First-principles data

According to r2SCAN ΔSCF on r2SCAN+rVV10 geometries, a C atom (bonded to O and Co, and to N of the surface; one of 2 alike) of intact adsorbed CoCp(CO)2 on clean β-Si3N4(0001) surface (θ = 0.67 nm⁻²) (remark: not checked against measurements; the surface is metastable, as it has a lower form) has an initial-state part of the C 1s shift (relative to C bonded to O and Co in gaseous CoCp(CO)2) of 1.67 eV.